Calculated properties

formula, functional, remark, lowest-energy-site energy relative to adsorption on the pristine layer [eV]
single F atom interacting with a free-standing graphene sheet with one C vacancy, HSE06-D3(BJ) on r²SCAN+rVV10 geometries, barely checked against measurements, -3.09